Computed values

| compound | symmetry | system | method | remark | in-plane normal stress component parallel to [-12-10] at the stress maximum (positive if tensile) [GPa] | in-plane normal stress component orthogonal to [-12-10] at the stress maximum (positive if tensile) [GPa] | smallest tungsten–carbon separation at maximum stress between atoms that were neighbours at zero strain [angstrom] | length of the longest original W–C bond at the stress maximum [angstrom] |
|---|---|---|---|---|---|---|---|---|
| hexagonal WC | P-6m2, no. 187 | WC structure, (10-10) biaxial tension, equal in-plane strains, zero out-of-plane normal stress | r2SCAN | past the first instability in r2SCAN | 55.3 | 83.7 | 2.21 | 2.51 |